Simulation summary

Within GGA-PBEsol, Mg2CdS3 (Cc) is found to have an ε_s of 7.5.
Within MGGAC, F6InSb (C2/m) (remark: doubtful) is found to have a directional harmonic mean hole mass ⟨1/m_h*⟩⁻¹ of 1.319 m0.
Within r²SCAN+D3(BJ), Se2Te (C2) (ε_[010] = -3%, uniaxial) is found to have a strain energy per atom of 1.415 meV/atom and a uniaxial stress (+ tensile, − compressive) of -0.554 GPa.
Within r²SCAN, Si4Sn (C2/m) is found to have an average of the 4 shortest interatomic distances from the Sn site of 2.577 Å.